Sb₃B₅As₈ (space group Pm, monoclinic) was studied in PET-MAD-S 1.6 (machine-learned potential), where its K0 equals 29 GPa.
2H-SiGe was studied in PBEsol, where its K0 equals 81 GPa.
Within PBEsol, Ti₃Sn (space group Pm3̄m, cubic) is found to have a K0 of 125 GPa.
Within SevenNet-l3i5 (machine-learned potential), Cr3NiAs4 (space group P-3m1) is found to have a K0 of 108 GPa.